Simulation summary

[r²SCAN+rVV10] monoclinic Ag1 Co1 Te4 (C2/m): width of the energy range where the principal components of Re ε differ in sign = 0.00 eV, ⟨ε2^inter⟩ (800–2500 nm) = 34
[r²SCAN+rVV10] tetragonal Ca1 La2 N1 Zn1 (P4/mmm): plasma energy = 3.62 eV, root mean square (RMS) electron velocity on the Fermi surface = 3.96 ×10⁵ m/s, ρ0λ product = 15.5 ×10⁻¹⁶ Ω m², smallest principal plasma frequency = 3.49 eV, maximum plasma frequency = 3.86 eV, ρ × λ (best axis) = 14.9 ×10⁻¹⁶ Ω m²